C1 N1 Ti2 [I4₁/amd], fluorine trapped by the carbon vacancy, F-Ti coordination number 6, one N leaves its site to form the antisite N_C by PBEsol on rescaled r2SCAN geometries (remark: not checked against measurements; the lowest interstitial has a host atom off its site, which may take a high barrier to reach; in the undisturbed crystal it would dissolve less, bind to vacancies much more strongly and perhaps move faster; the lone vacancy reconstructs, with one N atom moved from its own site to a site of C) => interstitial F–vacancy binding energy without zero-point correction (positive = attractive) 4.43 eV, energy released when the vacancy captures an interstitial F atom (positive if exothermic, with r²SCAN zero-point correction) 4.44 eV
Ni2Al3 [P-3m1], F trapped at a vacancy of Al, the lowest of the inequivalent Al sites, F next to 2 Al, one Ni atom moved from its own site to a site of Al by PBEsol on rescaled r2SCAN geometries (remark: not checked against measurements; includes the vacancy's move to another kind of site) => interstitial F–vacancy binding energy without zero-point correction (positive = attractive) 0.84 eV, energy released when the vacancy captures an interstitial F atom (positive if exothermic, with r²SCAN zero-point correction) 0.84 eV